Computed values

r2SCAN, for the best-conducting or the mean polarisation gives NaCl-type scandium monoxide a lowest plasmon energy (best-conducting or mean polarization) of 4.16 eV.

r2SCAN, for the best-conducting or the mean polarisation gives AgAu₃K₃ (space group Cmcm, #63) a lowest plasmon energy (best-conducting or mean polarization) of 5.80 eV.

r2SCAN, for the best-conducting or the mean polarisation predicts that SrTe₃Y₂ (space group Immm, #71) has a lowest plasmon energy (best-conducting or mean polarization) of 1.86 eV.

r2SCAN+rVV10, for the best-conducting or the mean polarisation gives PoTe (space group Fm-3m, #225) a lowest plasmon energy (best-conducting or mean polarization) of 5.42 eV.

r2SCAN, for the best-conducting or the mean polarisation predicts that LiHg2Cd4Ga (space group I4/mcm) has a lowest plasmon energy (best-conducting or mean polarization) of 8.41 eV.

r2SCAN, for the best-conducting or the mean polarisation gives Ba₂Pd (space group R-3m, #166) (remark: above a zero of ε1 at 2.71 eV that is too damped to count) a lowest plasmon energy (best-conducting or mean polarization) of 5.78 eV.

r2SCAN, for the best-conducting or the mean polarisation predicts that Mg6GeAsN2 (space group Fm-3m) (remark: above a zero of ε1 at 1.14 eV that is too damped to count) has a lowest plasmon energy (best-conducting or mean polarization) of 15.49 eV.

r2SCAN, for the best-conducting or the mean polarisation gives CuSeF (space group P-1) (wavelength: 633, thickness: 10) (remark: above a zero of ε1 at 2.18 eV that is too damped to count) a lowest plasmon energy (best-conducting or mean polarization) of 16.54 eV.

r2SCAN, for the best-conducting or the mean polarisation predicts that C15 Mn₂U (remark: above a zero of ε1 at 0.49 eV that is too damped to count) has a lowest plasmon energy (best-conducting or mean polarization) of 10.69 eV.

r2SCAN, for the best-conducting or the mean polarisation predicts that KMoO3 (space group Pm-3m) has a lowest plasmon energy (best-conducting or mean polarization) of 2.15 eV.

r2SCAN, for the best-conducting or the mean polarisation gives Na7As (space group P4/mmm) a lowest plasmon energy (best-conducting or mean polarization) of 8.48 eV.

r2SCAN+rVV10, for the best-conducting or the mean polarisation predicts that LiCaPdAgSb2 (space group R3m) has a lowest plasmon energy (best-conducting or mean polarization) of 2.06 eV.

r2SCAN, for the best-conducting or the mean polarisation predicts that CsCuNdTe₃ (space group Cmcm, #63) has a lowest plasmon energy (best-conducting or mean polarization) of 1.47 eV.

r2SCAN, for the best-conducting or the mean polarisation gives CaP₃Th₃ (space group Pm-3m, #221) (remark: above a zero of ε1 at 1.59 eV that is too damped to count) a lowest plasmon energy (best-conducting or mean polarization) of 12.63 eV.

r2SCAN, for the best-conducting or the mean polarisation predicts that CuZnSn (space group F-43m) (remark: above a zero of ε1 at 1.97 eV that is too damped to count) has a lowest plasmon energy (best-conducting or mean polarization) of 13.79 eV.

r2SCAN, for the best-conducting or the mean polarisation predicts that CsBa5Ta4Nb2O18 (space group P4/mmm) has a lowest plasmon energy (best-conducting or mean polarization) of 2.06 eV.

r2SCAN, for the best-conducting or the mean polarisation predicts that tantalum diselenide (space group P-6m2, #187) has a lowest plasmon energy (best-conducting or mean polarization) of 1.04 eV.

r2SCAN+rVV10, for the best-conducting or the mean polarisation gives Sn3SbTe2 (space group Immm) (remark: above a zero of ε1 at 1.06 eV that is too damped to count) a lowest plasmon energy (best-conducting or mean polarization) of 15.08 eV.

r2SCAN, for the best-conducting or the mean polarisation predicts that CuNiSi (space group P6₃/mmc, #194) (remark: above a zero of ε1 at 1.80 eV that is too damped to count) has a lowest plasmon energy (best-conducting or mean polarization) of 19.02 eV.

r2SCAN, for the best-conducting or the mean polarisation gives Sc3AlN2 (space group P63/mmc) (remark: above a zero of ε1 at 1.73 eV that is too damped to count) a lowest plasmon energy (best-conducting or mean polarization) of 13.42 eV.

r2SCAN, for the best-conducting or the mean polarisation gives Bi₂GaS₄ (space group P-4m2, #115) a lowest plasmon energy (best-conducting or mean polarization) of 1.76 eV.

r2SCAN+rVV10, for the best-conducting or the mean polarisation gives Bi6TaO12 (space group R-3) a lowest plasmon energy (best-conducting or mean polarization) of 0.87 eV.

r2SCAN, for the best-conducting or the mean polarisation predicts that U2Mn2C3 (space group C2/m) (remark: above a zero of ε1 at 3.47 eV that is too damped to count) has a lowest plasmon energy (best-conducting or mean polarization) of 17.03 eV.

r2SCAN, for the best-conducting or the mean polarisation gives BaCuNd₃Te₄ (space group R3m, #160) (remark: above a zero of ε1 at 1.01 eV that is too damped to count) a lowest plasmon energy (best-conducting or mean polarization) of 13.38 eV.

r2SCAN, for the best-conducting or the mean polarisation gives Bi5Ga4O11 (space group Pmc21) (wavelength: 555, thickness: 200) a lowest plasmon energy (best-conducting or mean polarization) of 1.03 eV.

r2SCAN, for the best-conducting or the mean polarisation predicts that CsAu4 (space group Fmmm) has a lowest plasmon energy (best-conducting or mean polarization) of 5.02 eV.

r2SCAN, for the best-conducting or the mean polarisation predicts that CuMgS₂ (space group R3m, #160) has a lowest plasmon energy (best-conducting or mean polarization) of 2.16 eV.

r2SCAN, for the best-conducting or the mean polarisation predicts that Ti10O13N3 (space group Cm) has a lowest plasmon energy (best-conducting or mean polarization) of 1.97 eV.

r2SCAN+rVV10, for the best-conducting or the mean polarisation gives BiPdSe₃Y₄ (space group R3m, #160) (remark: above a zero of ε1 at 1.83 eV that is too damped to count) a lowest plasmon energy (best-conducting or mean polarization) of 14.80 eV.

r2SCAN, for the best-conducting or the mean polarisation predicts that Ag₇Ba₂ (space group Cmcm, #63) (remark: above a zero of ε1 at 4.29 eV that is too damped to count) has a lowest plasmon energy (best-conducting or mean polarization) of 7.67 eV.

r2SCAN+rVV10, for the best-conducting or the mean polarisation gives Cu3ZnPo4 (space group I-42m) a lowest plasmon energy (best-conducting or mean polarization) of 2.20 eV.

r2SCAN+rVV10, for the best-conducting or the mean polarisation gives Cu₂Se₆Sr (space group Pnnm, #58) (remark: above a zero of ε1 at 1.74 eV that is too damped to count) a lowest plasmon energy (best-conducting or mean polarization) of 16.31 eV.